GaN(101̄0) (clean surface), F atom (in F5W; bonded to W, and to Ga of the surface) of the adsorbed product of the step WF6 → WF5* + F*, areal coverage of 1.01 per square nanometer / r2SCAN+rVV10 (remark: the product may have lower forms) / F-W bond distance: 2.00 Å / F–Ga bond length to the surface: 2.01 Å / vertical offset Δz from the highest non-H atom of the pre-adsorption surface: 1.6 Å